DFT results

| Crystal | Case | Method | Remark | Result |
|---|---|---|---|---|
| the reaction Mo(CH3)Cl3* → MoCl3* + CH3* on Mo(111) | - | optB88-vdW//rev-vdW-DF2 | this method puts whole depositions too far uphill | reaction energy (each species adsorbed separately) -0.66 eV |
| reaction Ru(CH3)Cp(CO)2* + O* → Ru(CH3)Cp(CO)* + CO2* on Ru(0001) | - | r2SCAN+rVV10//rev-vdW-DF2 | this method puts whole depositions too far uphill | reaction energy (each species adsorbed separately) 0.87 eV |
| reaction AlCpCl2* → AlCpCl* + Cl* on Al-terminated RuAl(100) | - | RPBE//rev-vdW-DF2 | this method puts whole depositions too far uphill | reaction energy (each species adsorbed separately) 0.24 eV |
| non-crystalline AlN | reaction Al-N + H2O → Al-OH + H-N of one molecule with one Al-N bond, at one 2.04 Å bond chosen for a low-lying TS, where the attacked Al has 4 N neighbors and the leaving N has 4 Al, at 87°, 114° and 116° to the bond | r2SCAN on r2SCAN+rVV10 geometries | the same calculation in r2SCAN+rVV10 missed its lab check on reaction energies; a learned potential made the glass; other bonds change too; the search is unsure in glasses with a metal | reaction energy (from the free gas and the empty glass, negative if favourable) -0.90 eV |
| amorphous SiO2 with 4.1 OH/nm² | reaction O-H* + CCTBA → O-Co2(CO)6(C6H10·H)* (CCTBA = dicobalt hexacarbonyl tert-butylacetylene), A = 1.45 nm² per cell | HSE06-D3(BJ)//r2SCAN+rVV10 | not checked against measurements; one patch of a glass that a learned potential made; the reference surface relaxed to a lower form; the slab has a lower form | reaction energy (from the separated reactants to the adsorbed products) -0.52 eV |
| CH3N* → CH2N* + H* on the Si-terminated Mo3Si(110) surface | - | RPBE//rev-vdW-DF2 | not checked against measurements | reaction energy (each species adsorbed separately) 0.68 eV |
| dissociation of Al(CH3CH(CH2)CH3)3F* into Al(CH3CH(CH2)CH3)2F* and CH3CH(CH2)CH3* on Al-terminated Al3Ti(110) | - | r2SCAN+rVV10//rev-vdW-DF2 | this method puts whole depositions too far uphill | reaction energy (each species adsorbed separately) -0.24 eV |
| elementary step *Cu(CH3C(O)CHC(CH2)O)(acac) → *Cu(acac) + *CH3C(O)CHC(CH2)O over Cu(111) | acac: acetylacetonate | r2SCAN+rVV10//rev-vdW-DF2 | this method puts whole depositions too far uphill | reaction energy (each species adsorbed separately) 0.26 eV |
| dissociation of adsorbed SiH2F2 into adsorbed SiH2F and adsorbed F on the Ru/Si-terminated (110) surface of CsCl-type RuSi | - | r2SCAN+rVV10//rev-vdW-DF2 | not checked against measurements | reaction energy (each species adsorbed separately) 0.94 eV |
| pristine (100) surface of TiN | reaction MoO2Cl2 → MoO2Cl2* (between the inhibitors) at a full inhibitor layer of pivalic acid (bound by tBuCOOH → C5H9O2* + ½ H2; 3.9 per nm²), less one molecule per cell,, A = 1.78 nm² per cell | optB88-vdW//r2SCAN+rVV10 | not checked against measurements | reaction energy (from the separated reactants to the adsorbed products) -2.67 eV |
| decomposition of surface-bound HCN to surface-bound CH and nitrogen adatom on W(110) | - | r2SCAN+rVV10//rev-vdW-DF2 | not checked against measurements | reaction energy (each species adsorbed separately) -0.92 eV |
| the reaction Ta(N(CH3)2)5* → Ta(N(CH3)2)4* + N(CH3)2* on Al-terminated Al3Ta(110) | - | RPBE//rev-vdW-DF2 | this method puts whole depositions too far uphill | reaction energy (each species adsorbed separately) -0.67 eV |
| dissociation of adsorbed CH3OH into adsorbed CH2OH and H on F-precovered Ir(111) (3.9 F atoms per nm²) | in-plane cell area 1.03 nm² | RPBE//rev-vdW-DF2 | not checked against measurements | reaction energy (each species adsorbed separately) 0.20 eV |
| the reaction cyclo[C(CH2CH3)CH2CH2CHCH]* → EtCpH* + H* on Al/Ni-terminated NiAl(110) | EtCpH: 1-ethylcyclopentadiene | rev-vdW-DF2 | not checked against measurements | reaction energy (each species adsorbed separately) 0.00 eV |
| the reaction Rh(hfac)* + O* → Rh* + CF3C(O)2CHC(CF3)O* on Rh(211) | hfac: hexafluoroacetylacetonate | r2SCAN+rVV10//rev-vdW-DF2 | this method puts whole depositions too far uphill; the slab's lower magnetic state isn't used | reaction energy (each species adsorbed separately) 0.63 eV |
| surface reaction MoO(OH)Cl2(ads) → MoO2Cl2(ads) + H(ads) on the Mo/N-terminated (001) plane of β-Mo2N | - | r2SCAN+rVV10//rev-vdW-DF2 | this method puts whole depositions too far uphill | reaction energy (each species adsorbed separately) -0.59 eV |
| elementary step CCCC(C)O* + * → CCCCC* + O* on θ-CuAl2(001) with Al termination | - | RPBE//rev-vdW-DF2 | not checked against measurements; the surface itself rearranges | reaction energy (each species adsorbed separately) -1.39 eV |
| cyclo[CH(SiI3)CHCHCHCH]* ⟶ cyclo[CH(SiI2)CHCHCHCH]* + I* on CoSi2(111) with Si termination | - | RPBE//rev-vdW-DF2 | not checked against measurements | reaction energy (each species adsorbed separately) -0.74 eV |
| silicon (100) surface, 2×1 dimer reconstruction, with one hydrogen atom on each dimer atom | reaction Si-H* + SiH3Cl → Si-SiH2Cl* + H2, A = 1.18 nm² per cell | ωB97M-V//r2SCAN+rVV10 | not checked against measurements | reaction energy (from the separated reactants to the adsorbed products) -0.26 eV; reaction energy (from the separated reactants to the separated products) -0.18 eV; desorption energy of the gaseous product 0.08 eV |
| non-crystalline Nb2O5 | reaction Nb-O + H2O → Nb-OH + H-O of one molecule with one Nb-O bond, minimum encountered when sampling such bonds | r2SCAN on r2SCAN+rVV10 geometries | the same calculation in r2SCAN+rVV10 missed its lab check on reaction energies; a learned potential made the glass; the search is unsure in glasses with a metal; the attacked bond doesn't fully break | reaction energy (from the free gas and the empty glass, negative if favourable) -1.13 eV |
| Ni–Cl bond scission of NiCl* to Ni* + Cl* over the Si termination of NiSi2(111) | - | rev-vdW-DF2 | this method puts whole depositions too far uphill | reaction energy (each species adsorbed separately) -0.23 eV |
| non-crystalline Na2Si2O5 | reaction Si-O + H2O → Si-OH + H-O of one molecule with one Si-O bond, at one 1.57 Å bond between the attacked Si (bonded to 4 O) and the leaving O (bonded to 1 Si and 3 Na, at 119°, 119° and 120° to the bond), selected for its low transition state | r2SCAN+rVV10 | this method missed its lab check on reaction energies; a learned potential made the glass; other bonds change too; the search is unsure in glasses with a metal; the attacked bond doesn't fully break | reaction energy (from the free gas and the empty glass, negative if favourable) -0.38 eV |
| the reaction SiHF3* → SiF3* + H* on Si/Ti-terminated C54-TiSi2(131) (axes a < b < c) | - | rev-vdW-DF2 | not checked against measurements | reaction energy (each species adsorbed separately) -0.20 eV |
| the reaction SiI2CH2CHCH2* → CH2CHCH2* + SiI2* on Ni/Si-terminated NiSi(111) | - | RPBE//rev-vdW-DF2 | not checked against measurements; the surface itself rearranges; a bond is so stretched that an adsorbate may be little more than its pieces | reaction energy (each species adsorbed separately) -0.46 eV |